Computed values

| compound | space group | theory | remark | ΔHf [eV/atom] |
|---|---|---|---|---|
| CoNi6PtSi8 | Pm | DFT-PBE | doubtful: it includes the strain energy of another functional's geometry | -0.51 |
| PdSbSe | P213 | DFT-PBEsol | - | -0.45 |